DFT results

[HSE06 hybrid DFT] B4 zinc(II) oxide, copper-vacancy pair (CuZn–VZn), charge -1, spin 1, about Cs symmetry, nucleus: Zn with 4 O at 1.95 to 2.02 Å, 3.26 Å from the atom with the most spin, mean of 2 alike: ⁶⁷Zn quadrupolar coupling constant CQ = 10.0 MHz, ηQ = 0.06, net unpaired spin inside the atomic Voronoi polyhedron = 0.003 electrons, l = 0 projected spin population in the atom's PAW sphere = -0.001 electrons, atomic d spin population ρd (PAW sphere) = 0.004 electrons